Calculated properties

| compound | case | functional | remark | strain-induced change in formation energy of the defect in charge state -1 with the Fermi level at the valence band maximum, most favourable orientation, (001) biaxial strain of -2% [meV] |
|---|---|---|---|---|
| Si | O–vacancy complex (Oᵢ–V_Si), most stable configuration of each charge state | HSE06 | a charge isn't stable at this strain | -659 |